Relaxed structures from a DFT study of an Al vacancy near the interface of Al2O3 on Al0.25Ga0.75N(0001)

They can include metastable forms and reference structures, such as a clean host or a free molecule. Learned potentials proposed many of the starting structures, and made any amorphous part.

A periodic cell (Al141Ga112H8N150O158, net moment 3 μB), relaxed in HSE06:
569
Lattice="11.037 11.47 0 -11.92 11.47 0 -0.3357 -0.4538 23.5157" pbc="T T T"
N -8.431 12.357 0.014
N 3.045 12.358 0.017
N -6.345 14.651 0.041
N 5.13 14.651 0.042
N 2.527 4.001 0.115
N -0.533 4.797 0.109
N -3.641 5.497 0.068
N 0.798 10.094 0.065
N 2.084 15.47 0.122
N -0.973 16.266 0.121
N -4.081 16.967 0.073
N 0.356 21.561 0.063
N 0.354 1.684 0.197
N 4.708 6.294 0.204
N -4.561 8.594 0.19
N 6.916 8.596 0.187
N -0.089 13.155 0.206
N -3.2 13.87 0.158
N 8.277 13.87 0.15
N 4.266 17.761 0.209
N 1.732 7.087 0.277
N -1.441 7.847 0.326
N -7.533 9.328 0.254
N 3.943 9.332 0.255
N -2.367 10.924 0.33
N 9.11 10.923 0.326
N -5.387 11.634 0.32
N 6.087 11.635 0.316
N 1.291 18.552 0.284
N -1.884 19.315 0.327
Ga -1.007 3.009 0.745
Al -6.748 12.93 0.724
Al 4.727 12.931 0.729
Ga -9.74 13.651 0.718
Ga 1.737 13.65 0.727
Ga -4.575 15.191 0.689
Ga 6.902 15.191 0.686
Ga 1.217 5.26 0.794
Ga -1.912 6.003 0.805
Ga -4.943 6.765 0.783
Al 3.482 7.577 0.847
Ga -8.914 10.623 0.752
Ga 2.562 10.626 0.761
Ga -0.526 11.342 0.81
Ga -1.448 14.477 0.756
Ga -7.602 15.937 0.762
Ga 3.875 15.935 0.77
Ga 0.777 16.725 0.808
Ga -2.353 17.472 0.811
Ga -5.386 18.237 0.781
Al 3.042 19.044 0.85
Ga -0.968 22.812 0.803
Ga 0.351 8.355 0.853
Ga -2.815 9.095 0.9
Ga 8.662 9.094 0.897
Al -5.817 9.836 0.863
Al 5.66 9.839 0.862
Al -3.64 12.19 0.884
Al 7.835 12.191 0.875
Ga -0.09 19.822 0.851
N -0.97 2.974 2.696
N 4.314 4.495 2.72
N 1.233 5.31 2.743
N -4.961 6.799 2.738
N 6.517 6.802 2.737
N 3.393 7.564 2.733
N -5.824 9.892 2.749
N 5.653 9.893 2.748
N -8.93 10.667 2.711
N 2.545 10.672 2.721
N 10.942 11.372 2.747
N -6.75 12.867 2.667
N 4.722 12.867 2.673
N -9.77 13.642 2.694
N 1.705 13.641 2.702
N -1.411 14.443 2.709
N -4.528 15.199 2.69
N 6.948 15.2 2.683
N 3.867 15.962 2.729
N 2.952 19.031 2.737
N -1.875 6.017 2.757
N 0.386 8.311 2.793
N -2.76 9.092 2.816
N 8.718 9.09 2.812
N -0.536 11.374 2.752
N -3.683 12.155 2.762
N 7.79 12.154 2.75
N 0.792 16.773 2.761
N -2.314 17.486 2.766
N -0.055 19.776 2.792
Ga 0.356 1.704 3.338
Ga 2.544 3.988 3.324
Ga 4.747 6.288 3.349
Ga -7.615 9.366 3.346
Ga 3.862 9.37 3.346
Al -5.422 11.654 3.336
Al 6.054 11.657 3.337
Al -8.478 12.399 3.319
Al 2.995 12.404 3.336
Ga 8.285 13.948 3.345
Ga -6.288 14.666 3.317
Ga 5.193 14.666 3.321
Ga 2.103 15.447 3.346
Ga -0.534 4.752 3.371
Ga -3.651 5.502 3.359
Al 1.675 7.048 3.371
Ga -1.416 7.806 3.382
Ga -4.53 8.578 3.406
Ga 6.946 8.582 3.404
Ga 0.803 10.118 3.397
Ga -2.32 10.89 3.393
Ga 9.15 10.893 3.379
Ga -0.082 13.17 3.355
Ga -3.191 13.948 3.354
Ga -0.977 16.219 3.381
Ga -4.095 16.976 3.357
Ga 4.307 17.754 3.353
Al 1.235 18.515 3.375
Ga -1.858 19.28 3.383
Ga 0.366 21.585 3.384
N -5.4 11.648 5.239
N 6.074 11.651 5.239
N -8.509 12.357 5.232
N 0.313 1.728 5.303
N -2.703 2.473 5.292
N 2.544 3.993 5.27
N -0.548 4.716 5.318
N -3.668 5.542 5.313
N -6.686 6.314 5.311
N 4.792 6.32 5.307
N 1.662 7.041 5.271
N -1.447 7.84 5.332
N -7.64 9.385 5.3
N 3.835 9.391 5.298
N -10.65 10.125 5.327
N 0.821 10.131 5.343
N -2.309 10.841 5.345
N 9.162 10.843 5.329
N 2.958 12.37 5.254
N -0.134 13.195 5.314
N -3.142 13.949 5.314
N -6.281 14.686 5.279
N 5.2 14.686 5.279
N 2.098 15.448 5.298
N -0.998 16.18 5.342
N -4.113 17.017 5.312
N 1.22 18.506 5.275
N -1.888 19.313 5.337
N -4.492 8.562 5.357
N 6.985 8.566 5.356
Ga -0.093 -0.067 5.906
Ga 2.098 2.197 5.875
Ga -4.059 3.728 5.923
Ga 4.314 4.512 5.882
Ga 1.215 5.256 5.941
Ga -1.871 6.022 5.926
Al -4.948 6.803 5.91
Al 6.527 6.81 5.906
Ga -8.051 7.579 5.914
Ga 3.424 7.586 5.911
Ga 0.342 8.33 5.933
Al -2.746 9.086 5.93
Al 8.731 9.093 5.93
Ga -5.847 9.867 5.91
Ga 5.627 9.874 5.911
Al -8.929 10.631 5.914
Al 2.547 10.635 5.922
Ga -3.636 12.152 5.922
Ga 7.842 12.16 5.92
Ga -6.747 12.898 5.893
Ga 4.73 12.902 5.898
Ga 1.651 13.664 5.943
Al -1.421 14.431 5.945
Ga -4.51 15.206 5.915
Ga 3.876 15.975 5.89
Ga 0.778 16.723 5.948
Ga -2.32 17.5 5.921
Ga -0.095 19.802 5.934
Al -0.982 2.969 5.961
Ga -0.535 11.392 5.96
N -1.097 3.02 7.795
N 4.283 4.516 7.829
N -4.947 6.808 7.798
N 6.533 6.812 7.796
N -2.729 9.109 7.827
N 8.741 9.097 7.83
N -8.908 10.598 7.826
N 2.562 10.611 7.824
N -6.745 12.912 7.849
N -9.578 13.773 7.797
N 3.817 15.969 7.832
N -1.003 22.629 7.825
N -4.069 3.702 7.875
N 1.249 5.242 7.922
N -1.863 6.037 7.866
N -8.046 7.619 7.87
N 3.429 7.63 7.866
N 0.345 8.327 7.883
N -5.892 9.877 7.861
N 5.579 9.881 7.861
N -0.502 11.425 7.919
N -3.633 12.18 7.883
N 7.83 12.181 7.885
N 4.708 12.918 7.851
N 1.611 13.699 7.922
N -1.425 14.379 7.858
N -4.485 15.174 7.87
N 0.804 16.692 7.926
N -2.305 17.485 7.864
N -0.089 19.77 7.888
Ga -6.718 6.295 8.413
Ga 4.76 6.316 8.411
Ga -4.515 8.616 8.436
Ga 6.95 8.621 8.436
Ga -6.295 14.709 8.435
Ga 5.175 14.709 8.438
Al -2.715 2.46 8.455
Al 2.581 4.036 8.488
Ga -0.581 4.693 8.49
Ga -3.631 5.519 8.459
Ga 1.671 7.064 8.501
Ga -1.424 7.801 8.502
Al -7.613 9.369 8.467
Al 3.852 9.384 8.466
Ga 0.806 10.101 8.533
Ga -2.284 10.89 8.498
Ga 9.145 10.896 8.522
Ga -5.408 11.658 8.5
Ga 6.05 11.67 8.5
Ga -8.495 12.356 8.524
Ga 2.949 12.394 8.507
Al -0.115 13.163 8.541
Al -3.173 13.923 8.457
Al 2.126 15.438 8.478
Ga -1.017 16.191 8.504
Ga -4.082 16.997 8.465
Ga 1.242 18.509 8.507
Ga -1.867 19.267 8.504
Ga -10.633 10.059 8.565
N -2.716 2.469 10.35
N -6.711 6.278 10.336
N 4.763 6.281 10.333
N -3.147 13.944 10.342
N 2.642 3.985 10.392
N -3.671 5.539 10.415
N -4.542 8.702 10.372
N 6.93 8.698 10.373
N -7.628 9.415 10.367
N 3.849 9.416 10.365
N -2.265 10.888 10.448
N -6.323 14.742 10.375
N 5.152 14.741 10.377
N 2.206 15.449 10.391
N -4.114 17.009 10.416
N -0.61 4.706 10.476
N 1.689 7.033 10.478
N -1.419 7.768 10.453
N -10.628 10.034 10.521
N 0.848 10.048 10.501
N 9.208 10.88 10.462
N -5.459 11.676 10.463
N 6.015 11.677 10.464
N -8.553 12.359 10.484
N 2.922 12.362 10.479
N -0.141 13.155 10.494
N -1.049 16.171 10.478
N 1.253 18.492 10.483
N -1.861 19.23 10.455
N 0.291 1.654 10.923
Ga -4.086 3.72 10.913
Ga 1.217 5.209 10.891
Ga -4.519 15.188 10.915
Ga 0.79 16.664 10.894
Al 4.382 4.567 10.987
Ga -4.974 6.868 10.956
Ga 6.497 6.867 10.957
Ga -7.982 7.595 10.971
Ga 3.489 7.601 10.97
Ga -2.733 9.112 11
Ga 8.735 9.097 11.004
Al -5.885 9.908 10.989
Al 5.587 9.91 10.987
Ga -6.787 12.984 11.03
Ga 4.677 12.985 11.025
Al -1.466 14.404 11.042
Al 3.936 16.032 10.988
Ga 2.132 2.245 11.101
Al -1.072 2.975 11.064
Ga 0.336 8.261 11.142
Al -8.925 10.597 11.125
Al 2.55 10.603 11.109
Ga -3.637 12.162 11.056
Ga 7.831 12.165 11.067
Ga 1.641 13.699 11.065
Ga -1.945 6.019 11.166
Ga -0.502 11.289 11.182
Ga -2.387 17.479 11.172
Ga -0.103 19.705 11.155
Ga -12.004 11.212 11.254
H -3.606 12.195 12.595
H 7.862 12.176 12.607
O 1.152 5.004 12.72
O 6.595 7.345 12.723
O -4.876 7.356 12.722
O -6.153 9.913 12.73
O 5.328 9.905 12.729
O -4.588 14.837 12.748
O 6.887 14.844 12.75
O 0.716 16.448 12.723
O -7.599 7.484 12.774
O 3.874 7.478 12.773
O -2.407 8.964 12.823
O -7.183 13.488 12.849
O 4.297 13.488 12.847
O -7.189 16.228 12.753
O 4.288 16.229 12.755
O -2.855 20.417 12.826
O -1.098 3.019 12.893
O -8.893 10.786 12.918
O 2.59 10.786 12.906
O -1.517 14.444 12.869
O 1.898 2.463 13.018
O -2.475 6.117 13.008
O 0.236 7.881 13.049
O -0.241 10.73 12.99
O 1.437 13.889 12.991
O -2.919 17.58 13.01
O -0.685 22.137 13.032
O -0.205 19.322 13.053
Al -3.317 7.651 13.555
Al -6.228 14.852 13.63
Al 5.248 14.85 13.628
Al -3.771 19.108 13.557
Al 0.502 3.585 13.678
Al -6.152 8.298 13.695
Al 5.32 8.292 13.694
Al 0.071 15.019 13.668
Al -2.742 2.859 13.77
Al 3.991 6.039 13.798
Al 0.836 6.381 13.788
Al -7.315 10.739 13.844
Al 4.163 10.735 13.836
Al -3.166 14.318 13.75
Al 3.558 17.514 13.797
Al 0.402 17.826 13.791
Al -0.9 9.197 13.944
Al -8.586 13.626 14.006
Al 2.887 13.623 13.984
Al -1.354 20.623 13.974
Al -10.337 11.124 14.214
Al 1.142 11.151 14.189
O -0.363 5.36 14.602
O -3.222 12.747 14.623
O 8.257 12.746 14.628
O -0.806 16.82 14.6
O 2.41 6.169 14.653
O 1.977 17.632 14.651
Al -2.146 5.71 14.797
O -4.506 8.564 14.754
O 6.97 8.556 14.755
O -6.367 11.871 14.821
O 5.11 11.867 14.817
Al -2.583 17.173 14.796
O -6.368 6.784 14.913
O 5.106 6.776 14.912
O -7.23 9.307 14.871
O 4.246 9.304 14.868
O -7.754 14.993 14.856
O 3.721 14.982 14.852
O -1.882 7.602 14.991
O -8.807 12.142 15.004
O 2.668 12.147 14.992
O -2.311 19.073 14.991
O 0.449 0.787 15.07
O -2.451 3.962 15.068
O 0.75 9.648 15.125
O -1.993 10.196 15.116
O 9.48 10.186 15.129
O 0.007 12.268 15.068
O -5.216 14.379 15.083
O 6.27 14.378 15.079
O -2.892 15.424 15.051
O 0.318 21.094 15.147
Al -1.745 11.917 15.261
Al 9.732 11.908 15.266
O 0.834 3.35 15.408
Al 6.611 12.549 15.436
Al -4.865 12.553 15.438
O 0.405 14.819 15.402
O -3.956 5.853 15.54
O -4.393 17.322 15.528
Al -3.461 9.542 15.839
Al 8.007 9.537 15.844
Al -4.962 7.242 16.008
Al 6.511 7.234 16.007
Al -3.973 4.14 16.191
Al -4.411 15.608 16.183
Al -0.123 4.739 16.335
Al -0.557 16.209 16.33
Al 2.358 6.343 16.424
O -4.198 11.009 16.407
O 7.272 11.004 16.409
Al -7.394 12.217 16.364
Al 4.08 12.218 16.355
Al 1.924 17.809 16.422
Al 0.552 1.927 16.561
Al -7.443 9.024 16.56
Al 4.03 9.025 16.557
Al 0.113 13.399 16.561
Al -7.558 15.325 16.598
Al 3.915 15.318 16.594
O -8.952 8.088 16.743
O 2.514 8.097 16.731
O -1.163 1.283 16.782
O -1.73 5.693 16.825
Al 0.99 9.108 16.774
O -1.605 12.756 16.781
O -2.17 17.159 16.82
Al 0.554 20.557 16.791
O 0.745 6.133 16.877
Al -1.833 7.472 16.913
O 0.305 17.61 16.865
Al -2.273 18.938 16.918
O -3.489 8.176 16.98
O -5.758 12.801 17.039
O 5.717 12.803 17.033
O -3.932 19.635 16.979
O -8.096 13.729 17.141
O 3.378 13.725 17.14
O -6.163 7.943 17.226
O 5.31 7.942 17.222
O -5.981 15.886 17.236
O 5.492 15.876 17.235
O 3.274 5.11 17.292
O -0.671 8.775 17.304
O -7.52 10.654 17.304
O 3.956 10.656 17.299
O 2.831 16.572 17.291
O -1.111 20.238 17.314
O -0.206 3.41 17.56
O -0.643 14.881 17.555
O -2.985 3.703 17.675
O -3.423 15.172 17.669
Al -4.748 11.75 17.932
Al 6.724 11.754 17.93
Al -1.864 2.385 17.955
O -10.409 12.794 18.002
O 1.068 12.797 18.003
Al -2.304 13.854 17.954
O -9.911 9.797 18.371
O 1.565 9.804 18.362
Al -2.399 5.245 18.564
O -3.428 12.572 18.649
O 8.049 12.571 18.647
Al -2.838 16.712 18.563
Al -8.653 13.703 18.82
Al 2.822 13.702 18.818
O -1.754 7.115 18.866
Al -6.412 7.582 18.948
Al 5.064 7.584 18.945
O -2.197 18.577 18.867
Al -1.199 9.209 18.979
Al -1.641 20.679 18.985
O -5.574 10.704 19.09
O 5.901 10.706 19.089
Al -10.398 11.381 19.104
Al 1.079 11.383 19.103
Al -6.03 16.017 19.058
Al 5.445 16.015 19.057
O 2.105 3.59 19.219
Al 2.925 5.22 19.246
O -2.796 10.018 19.221
O 8.682 10.016 19.219
Al -7.394 10.565 19.218
Al 4.082 10.568 19.215
O -0.634 10.923 19.186
O 1.662 15.059 19.221
Al 2.485 16.686 19.248
O -1.075 22.391 19.189
Al 0.275 3.362 19.34
O 4.648 5.92 19.304
O -7.737 8.728 19.27
O 3.738 8.731 19.262
Al -0.166 14.833 19.34
O 4.205 17.389 19.301
O 1.683 6.563 19.36
O 1.24 18.028 19.361
O -0.925 2.061 19.485
O -0.838 4.842 19.504
Al 1.941 8.367 19.528
O -8.523 11.992 19.472
O 2.954 11.992 19.472
O -1.365 13.532 19.484
O -7.135 14.666 19.533
O 4.339 14.665 19.533
O -1.277 16.31 19.5
Al 1.503 19.831 19.534
O -3.955 5.122 19.577
Al -2.075 11.862 19.569
Al 9.403 11.861 19.567
O -4.391 16.586 19.579
Al -0.186 6.574 19.695
Al -4.371 9.603 19.731
Al 7.105 9.604 19.728
Al -0.628 18.039 19.698
O -4.99 8.015 19.814
O 6.487 8.016 19.81
O 0.116 8.428 19.957
O -0.326 19.893 19.962
O -10.337 11.119 21.02
O 1.139 11.123 21.02
O 0.541 3.528 21.219
O 3.042 5.038 21.173
O -7.499 10.526 21.191
O 3.977 10.528 21.191
O -5.212 13.474 21.226
O 6.263 13.473 21.222
O 0.099 14.997 21.223
O 2.599 16.507 21.177
O 2.043 8.588 21.346
O -2.637 11.997 21.294
O 8.838 11.996 21.29
O -9.434 8.584 21.35
O -8.52 13.67 21.425
O 2.956 13.67 21.428
Al -6.7 14.326 21.421
Al 4.775 14.325 21.422
O 5.343 16.148 21.423
O -6.133 16.15 21.423
O -2.554 3.766 21.475
Al -3.897 5.044 21.517
O -0.671 6.289 21.457
O -4.248 9.672 21.501
O 7.227 9.673 21.498
Al -8.74 11.842 21.548
O -2.992 15.235 21.482
Al -4.337 16.513 21.518
O -1.115 17.753 21.46
O -3.468 6.842 21.609
O -6.661 7.554 21.602
O 4.814 7.558 21.599
O -1.461 9.197 21.624
Al 0.47 9.518 21.631
Al 2.736 11.843 21.55
O -3.912 18.311 21.609
O -1.906 20.664 21.622
Al 0.029 20.985 21.63
Al 2.235 3.554 21.747
Al -0.895 4.466 21.707
Al -1.335 15.932 21.719
Al -4.861 7.99 21.761
Al 6.615 7.991 21.758
Al -3.596 13.508 21.778
Al 7.879 13.508 21.771
Al 1.793 15.024 21.753
Al 4.462 5.813 21.853
Al -7.812 8.919 21.904
Al 3.663 8.922 21.905
Al 4.02 17.28 21.858
Al -1.858 7.459 22.016
Al -2.737 10.393 22.027
Al 8.739 10.393 22.023
Al -2.301 18.927 22.016
H 0.012 1.207 22.694
H -0.431 12.68 22.702
H 1.367 6.663 22.774
H -5.691 11.157 22.812
H 5.776 11.16 22.808
H 0.926 18.12 22.781
